optB88-vdW//rev-vdW-DF2 gives the reaction Cu(hfac)(cod)(g) + 8/3 NH3(g) → Cu(s) + cod(g) + 3/2 C2H2(g) + 2 CO(g) + 4/3 N2(g) + 6 HF(g) (cod: 1,5-cyclooctadiene, hfac: hexafluoroacetylacetonate) (remark: this method missed its lab check, putting depositions too far uphill) an electronic reaction energy of 4.53 eV, a reaction free energy with each gas at 1 bar (200 °C) of -2.19 eV, a reaction free energy with each gas at 1 bar (300 °C) of -3.45 eV and a reaction free energy with each gas at 1 bar (400 °C) of -4.71 eV.
rev-vdW-DF2 predicts that the reaction Co(iPr-amd)2(g) + 12 O2(g) → Co(s) + 12 CO2(g) + 4 HCN(g) + 15 H2(g) (iPr-amd: N,N'-diisopropylacetamidinate) (remark: this method missed its lab check, putting depositions too far uphill) has an electronic reaction energy of -36.83 eV, a reaction free energy with each gas at 1 bar (200 °C) of -50.88 eV, a reaction free energy with each gas at 1 bar (300 °C) of -53.18 eV and a reaction free energy with each gas at 1 bar (400 °C) of -55.52 eV.